Simulation summary

compound & space group & case & method & result \\
\hline
NbMo2Pt2Si6 & Cm & - & hybrid DFT (HSE06) & average DOS within approximately ±0.4 eV of the Fermi level 0.351 states/eV per atom \\
ordered Mg0.25Zn0.75S0.25Se0.75(0 1 0) slab & Cm & 8.0 Å film & DFT (LDA) & ionization potential (IP) 6.2 eV \\